Calculations on PH₃ on fluorinated hex-La₂O₃(0001), 15.0 F per nm² (molecular adsorption, coverage 0.83 nm⁻²) with r2SCAN+rVV10 (remark: one of several forms of this termination; the surface is metastable, as it has a lower form) yield a shortest P-La bond length between adsorbate and surface of 3.24 Å and a largest-magnitude change in P-H bond length on adsorption (signed) of -0.007 Å.